Computed values

Calculations on CsPdO6I (P312) with mTASK (remark: doubtful) yield a directionally averaged hole effective mass (harmonic mean) of 4.033 m_e.